Computed values

Crystal; Symmetry; Case; Method; Remark; Initial-state Ga 2p binding-energy shift from the perfect crystal (mean over 3 atoms 2.9 Å from the defect's centre) [eV]; Initial-state Ga 2p binding-energy shift from the perfect crystal (mean over 3 atoms 3.8 Å from the defect's centre) [eV]; Initial-state Ga 2p binding-energy shift from the perfect crystal (one atom 5.7 Å from the defect's centre) [eV]
wurtzite GaN; P63mc; S on N's site next to Sc on Ga's site, charge +1; r²SCAN; such values missed their lab check, which had only other elements; 0.78; 0.47; 0.54